Calculated properties

We ran r2SCAN+rVV10 on RbLuSe2 in R-3m and found that its formation energy from the elements is -1.97 eV per atom. We ran r2SCAN+SOC on La2SnS5 in Pbam, No. 55 (remark: The undoped crystal's own electrons and holes change the coefficient by 10 μV/K or more up to 10¹⁸ per cm³ at 300 K, up to 10¹⁹ at 600 K and up to 10²⁰ at 900 K, and the second set's often at heavier doping and lower temperature too. Those values, of which some even have their sign reversed, hang on the gap, and on giving electrons and holes the same relaxation time. r2SCAN usually makes a gap too narrow. HSE06 gives these bands a gap of 0.60 eV) and found that its Seebeck coefficient S of the undoped material at 300 K is -178 μV K⁻¹, its Seebeck coefficient S of the undoped material at 600 K is -92 μV K⁻¹ and its Seebeck coefficient S of the undoped material at 900 K is -75 μV K⁻¹. We ran r²SCAN on ZrNbP in Pnma, No. 62 and found that its Drude plasma energy is 3.3 eV, its Fermi-surface rms of the electron group velocity is 0.40 ×10⁶ m/s, its spin-summed Fermi-level DOS is 0.45 per eV per atom, its electron–phonon coupling constant λ is 0.36, its transport e-ph coupling strength (λ_tr) is 0.36 and its phonon energy ħω where cumulative λ_tr(ω) reaches λ_tr/2 is 23 meV. When CsBiMo2O8 (cesium bismuth double molybdate) in P-3, No. 147 is calculated with r²SCAN (remark: without LO-TO splitting), the top zone-centre optical mode is 960 cm^-1. When CaCTeO5 in Pbca, No. 61 is calculated with r²SCAN, the largest phonon frequency in the Brillouin zone is 1559 cm^-1, the average phonon frequency ⟨ω⟩ is 469 cm^-1, the Debye temperature Θ_D based on the mean phonon frequency ⟨ω⟩ is 899 K, the largest gap in the phonon spectrum is 273 cm^-1, the vibrational zero-point energy is 87.2 meV/atom and the specific heat at constant volume at 298 K is 0.527 J/g·K. We ran r2SCAN+rVV10 and r2SCAN on CuIn5Se8 in P-42m and found that its elastic constant C11 is 50.6 GPa, its elastic constant C12 is 32.2 GPa, its elastic constant C13 is 28.7 GPa, its elastic constant C33 is 51.0 GPa, its elastic constant C44 is 25.1 GPa and its elastic constant C66 is 30.1 GPa. We ran r2SCAN+SOC on p-type carriers in PrPdP in P63/mmc, No. 194 (remark: The undoped crystal's own electrons and holes change the coefficient by 10 μV/K or more up to 10²¹ per cm³ at 300 K, up to 10²¹ at 600 K and up to 10²¹ at 900 K, and the second set's often at heavier doping and lower temperature too. Those values, of which some even have their sign reversed, hang on the overlap, and on giving electrons and holes the same relaxation time. r2SCAN can close a real gap. In the DFT code and without spin-orbit coupling, HSE06 gives these bands no gap) and found that its Seebeck coefficient at 600 K and a carrier concentration of 1e+18 cm⁻³ is -10 μV K⁻¹, its Seebeck coefficient at 600 K and a carrier concentration of 1e+19 cm⁻³ is -10 μV K⁻¹, its Seebeck coefficient at 600 K and a carrier concentration of 1e+20 cm⁻³ is -10 μV K⁻¹ and its Seebeck coefficient at 600 K and a carrier concentration of 1e+21 cm⁻³ is -6 μV K⁻¹. We ran r2SCAN+SOC on mobile electrons in YScW2N6 in C2/c, No. 15 and found that its Seebeck coefficient at 900 K and a carrier concentration of 1e+18 cm⁻³ is -722 μV K⁻¹, its Seebeck coefficient at 900 K and a carrier concentration of 1e+19 cm⁻³ is -523 μV K⁻¹, its Seebeck coefficient at 900 K and a carrier concentration of 1e+20 cm⁻³ is -327 μV K⁻¹ and its Seebeck coefficient at 900 K and a carrier concentration of 1e+21 cm⁻³ is -142 μV K⁻¹. When Sr3BCNCl2 in Pnma (at 600 K) is calculated with r²SCAN, the cubic anharmonic force as a percentage of the harmonic force at classical thermal displacements is 25, the percentage share of four-phonon interactions in the scattering of heat-conducting phonons is 30 and the coherence contribution to lattice thermal conductivity in percent is 39. We ran r2SCAN+SOC on p-type carriers in Sr3Co(CN)3 in P63/m, No. 176 (remark: The undoped crystal's own electrons and holes change the coefficient by 10 μV/K or more up to 10¹⁸ per cm³ at 900 K, and the second set's often at heavier doping and lower temperature too. Those values hang on the gap, and on giving electrons and holes the same relaxation time. r2SCAN usually makes a gap too narrow. HSE06 gives these bands a gap of 1.68 eV) and found that its Seebeck coefficient at 300 K and a carrier concentration of 1e+18 cm⁻³ is 761 μV K⁻¹, its Seebeck coefficient at 300 K and a carrier concentration of 1e+19 cm⁻³ is 563 μV K⁻¹, its Seebeck coefficient at 300 K and a carrier concentration of 1e+20 cm⁻³ is 364 μV K⁻¹ and its Seebeck coefficient at 300 K and a carrier concentration of 1e+21 cm⁻³ is 162 μV K⁻¹. We ran HSE06+SOC on holes in C3H4KN7O in P21 (remark: The holes are so heavy that they may hop rather than move in bands, which the calculation assumes) and found that its Seebeck coefficient at 600 K and a carrier concentration of 1e+18 cm⁻³ is 775 μV K⁻¹, its Seebeck coefficient at 600 K and a carrier concentration of 1e+19 cm⁻³ is 576 μV K⁻¹, its Seebeck coefficient at 600 K and a carrier concentration of 1e+20 cm⁻³ is 378 μV K⁻¹ and its Seebeck coefficient at 600 K and a carrier concentration of 1e+21 cm⁻³ is 178 μV K⁻¹. We ran r²SCAN on Na2LiGaAs2 in Cmce, No. 64 and found that its Na RMS displacement per axis at 298 K is 0.146 Å, its Li RMS displacement per axis at 298 K is 0.126 Å, its Ga RMS displacement per axis at 298 K is 0.097 Å and its As RMS displacement per axis at 298 K is 0.098 Å.